DFT results

crystal	case	functional	remark	result
N-decorated V_O near the interface of SiO2 on Si0.75Ge0.25(001) strained to match Si	d_int = 0.3 Å (in Si0.75Ge0.25, from interface #1)	TASK	one site in one model; one charge is only metastable; the defect moves or rebonds away from this site; the same calculation in HSE06 missed its lab check	E(+1/0) − EV, with EV of Si0.75Ge0.25 -0.10 eV; E(+1/-1) − EV, with EV of Si0.75Ge0.25 -0.18 eV
bare Ir(111)	band of the rock of CH3 bonded to Al and Ir (the lower in wavenumber of 2 such; one mode per cell) at the reacting site before the step Cl* + AlMe2* → AlMe2Cl (earlier: AlMe2Cl monomer dissociates at its bond to Cl), 1.0 nm² cell	r2SCAN+rVV10	-	relative contribution of the named vibration to the band 79 %